First-principles data

Crystal  Theory  Remark  Result  measured
film of Ag (111) on NaCl (001) (rock salt type)  r2SCAN+rVV10 with HSE06 band edges  -  φBn 2.85 eV  Ag on NaCl: Schottky barrier for electrons = 4.3 eV (single crystal, internal photoemission threshold)
PtSi on a Si (001) substrate, with Ca segregation  r²SCAN  -  interfacial energy 0.37 J/m²  -
film of Cu3Au (111) on AlF3 (01−12) (rhombohedral trifluoride type)  r2SCAN+rVV10  -  separation between the metal and substrate slabs 2.16 Å  -
crystalline Zr3HfN4 gate electrode on Al2O3, interfacial oxygen 7 nm⁻²  r²SCAN  a learned potential made the glass  vacuum work function of the electrode cleaved from the insulator 4.787 eV  -
1L-WSi2N4/1L-WSeS  r2SCAN+rVV10 with HSE06 band edges  this method failed a lab check: barrier for holes  valence band discontinuity ΔEv (positive if higher in WSeS) -0.215 eV  -
Pm-3m SrTiO3(110) on F-43m AlP(110)  r2SCAN+rVV10 with HSE06 band edges  -  valence band discontinuity ΔEv (positive if higher in SrTiO3) -2.91 eV; conduction band discontinuity ΔEc (positive if higher in SrTiO3) -1.84 eV  -
largely disordered BeHf gate electrode on Al2O3, interfacial oxygen 2 nm⁻²  r2SCAN with HSE06 band edges  a learned potential made the glass; doubtful  φBp 4.953 eV  -
AlP (110)/GaP (110)  r2SCAN+rVV10 with dielectric-dependent hybrid r2SCAN band edges  -  valence band discontinuity ΔEv (positive if higher in AlP) -0.70 eV  the interface of AlP with GaP (zincblende): valence band offset = 0.55 eV (GaP's edge is the higher)